| Crystal | Space group | Theory | Remark | Result |
|---|---|---|---|---|
| In4Se3S | P63mc | r2SCAN+rVV10 | - | principal EFG component V_zz at the S site -6.52 ×10²¹ V/m²; EFG asymmetry parameter η at the S site 0.00; S quadrupolar coupling constant C_Q (absolute value) 10.9 MHz; highest-frequency S NQR line 5.47 MHz |
| Sr2Al3Sn intermetallic | #166 | r²SCAN | - | first-neighbor distance r(Al–Al) 2.90 Å; minimum aluminum–tin bond distance d_min 3.05 Å; minimum strontium–tin bond distance d_min 3.41 Å |
| Ti2Fe4Ga3 intermetallic | #164 | r²SCAN | - | n(Ga 4p) per atom summed over filled states 2.6; band center ε_4p − E_F of occupied Ga states -3.55 eV |
| LiTi(CO3)(PO4) | #4 | r²SCAN | - | minimum carbon–oxygen bond distance d_min 1.22 Å; minimum phosphorus–oxygen bond distance d_min 1.53 Å; minimum lithium–oxygen bond distance d_min 1.91 Å; minimum titanium–oxygen bond distance d_min 1.91 Å |
| SrPtWO6 (strontium platinum tungsten oxide) | #149 | r2SCAN shifted to the HSE06 gap | - | refractive index at 589 nm (E ⊥ c) 2.36; n (E ∥ c, λ = 589 nm) 2.08 |
| Rb5Np2F12 (rubidium neptunium fluoride) | #2 | r2SCAN+U | - | DOS at E_F 0.49 per eV per atom |
| NH4SCN | #14 | r2SCAN+rVV10 | - | minimum hydrogen–nitrogen bond distance d_min 1.03 Å; minimum carbon–nitrogen bond distance d_min 1.18 Å; minimum carbon–sulfur bond distance d_min 1.63 Å |
| FrRaP (francium radium phosphide) | #62 | r2SCAN+rVV10 | - | enthalpy of formation -0.79 eV atom⁻¹ |
| KCaPu2Br8 (potassium calcium plutonium bromide) | #10 | r2SCAN+U | - | enthalpy of formation -2.05 eV atom⁻¹ |
| Ni5SnS | P4/mmm | r²SCAN | - | D(E_F) with spin-orbit interaction 0.64 per eV per atom |
| Nb4MoS10 (niobium molybdenum sulfide) | #160 | r2SCAN+rVV10 | - | Drude plasma energy ħΩ_p 1.51 eV; root-mean-square Fermi velocity 1.81 ×10⁵ m/s; ρ·λ 50.5 ×10⁻¹⁶ Ω m²; smallest principal plasma frequency 0.34 eV; maximum Drude plasma frequency 1.84 eV; resistivity × MFP along the best axis 34.2 ×10⁻¹⁶ Ω m² |
| RbCoNp2S4 | Cmcm | r²SCAN | - | principal EFG component V_zz at the Rb site -2.02 ×10²¹ V/m²; EFG asymmetry parameter η at the Rb site 0.38; Rb quadrupolar coupling constant C_Q (absolute value) 6.52 MHz; highest-frequency Rb NQR line 3.34 MHz; principal EFG component V_zz at the Co site 1.49 ×10²¹ V/m²; EFG asymmetry parameter η at the Co site 0.78 |
| LaCuAl2 intermetallic | #63 | r²SCAN | - | volume-normalised absorption cross-section of a small spherical particle in water over 400–700 nm 18 μm²/μm³; volume-normalised absorption cross-section of a small spherical particle in water over 700–1350 nm 7.2 μm²/μm³ |
| Rb2CdNpO6 (rubidium cadmium neptunium oxide) | #225 | HSE | - | computed band-gap energy 0.00 eV |
| Hf4C2As | #63 | r²SCAN | - | D(E_F) with spin-orbit interaction 0.26 per eV per atom |
| Ca3InGa intermetallic | #63 | r²SCAN | - | Drude plasma energy ħΩ_p 4.41 eV; root-mean-square Fermi velocity 7.32 ×10⁵ m/s; ρ·λ 20.0 ×10⁻¹⁶ Ω m²; smallest principal plasma frequency 3.79 eV; maximum Drude plasma frequency 4.70 eV; resistivity × MFP along the best axis 18.4 ×10⁻¹⁶ Ω m² |
| Ca8Rh3Au2 intermetallic | #65 | r²SCAN | - | unscreened Drude plasma energy 1.99 eV; lowest principal unscreened plasma frequency 1.80 eV; lowest plasmon energy 8.50 eV; plasmonic FOM (−Re ε/Im ε) at 633 nm 0.61; solar absorptance of an opaque sample 40 %; visible light transmittance of a 10 nm film 38 % |
| SrLaRh2N2 | P-4m2 | r²SCAN | - | Sr 4d contribution to N(E_F) in states per eV per Sr atom 0.15; La 5d contribution to N(E_F) in states per eV per La atom 0.19; La 4f contribution to N(E_F) in states per eV per La atom 0.045; Rh 4d contribution to N(E_F) in states per eV per Rh atom 0.49; N 2p contribution to N(E_F) in states per eV per N atom 0.24 |
| Ag3Au4Al2 intermetallic | #12 | r²SCAN | - | mean ε2 over 800–2500 nm (interband only, no Drude term) 29 |
| MgV2O2(PO4)2 | #1 | r2SCAN+U | - | elastic constant C44 77.0 GPa; elastic constant C55 59.1 GPa; elastic constant C66 47.2 GPa; elastic constant C14 13.2 GPa; elastic constant C15 1.8 GPa; elastic constant C16 -3.8 GPa |
| ErAg2In intermetallic | #225 | r²SCAN | metallic, and in good metals electrons carry most of the heat | K/μ 3.20; longitudinal sound velocity 3.55 km s⁻¹; transverse sound velocity 1.67 km s⁻¹; average elastic wave velocity v_m 1.88 km s⁻¹; Θ_D 204 K; minimum lattice thermal conductivity κ_min 0.51 W m-1 K-1 |
| Hg(ClO3)(OH) | #57 | r2SCAN+rVV10 shifted to the HSE06 gap | - | optical absorption edge at 1 μm⁻¹ (direct transitions only) 4.65 eV; computed blueshift of the absorption onset from the bandgap 0.23 eV; optical absorption edge at 10 μm⁻¹ (direct transitions only) 5.62 eV; direct optical absorption coefficient α at λ = 589 nm 0.00 per μm; theoretical maximum power conversion efficiency of a 0.5 μm thick solar cell from direct absorption 0.0 % |
| BaMg2Ge2 | I4/mmm | r²SCAN | - | enthalpy of formation -0.56 eV atom⁻¹ |
| Li2USeS2 | C2/m | HSE | - | computed band-gap energy 2.22 eV |
| TlH2AsO4 | I-42d | r²SCAN | - | V/N 13.8 Å³/atom |
| L12 Pd3Pt | - | HSE | - | computed band-gap energy 0.00 eV |
| SrMg3(CO3)4 | #155 | r2SCAN + SOC | - | spin splitting ΔE_VB 0.00 meV; conduction-band spin splitting Δ_c 0.00 meV |
| Y3Ni4Cu2 intermetallic | #12 | r²SCAN | - | Drude plasma energy ħΩ_p 3.14 eV; root-mean-square Fermi velocity 3.32 ×10⁵ m/s; ρ·λ 17.8 ×10⁻¹⁶ Ω m²; smallest principal plasma frequency 2.35 eV; maximum Drude plasma frequency 3.86 eV; resistivity × MFP along the best axis 12.9 ×10⁻¹⁶ Ω m² |
| ScMgIr4Ga2 intermetallic | #123 | r²SCAN | - | computed band-gap energy 0.00 eV |
| YPd2In2 intermetallic | #129 | r²SCAN | - | width of the energy range where the principal components of Re ε differ in sign 0.00 eV; mean ε2 over 800–2500 nm (interband only, no Drude term) 40 |
| Sr2MgPt3Ga4 intermetallic | #115 | r²SCAN | - | rigidity modulus 26.0 GPa; elastic modulus (E) 71.0 GPa; Poisson ratio 0.37; density 8.67 g/cm³; bulk modulus B 87.4 GPa; universal anisotropic index 0.68 |
| Ru2RhAl3 intermetallic | #123 | r²SCAN | - | minimum ruthenium–aluminum bond distance d_min 2.56 Å; minimum rhodium–aluminum bond distance d_min 2.60 Å |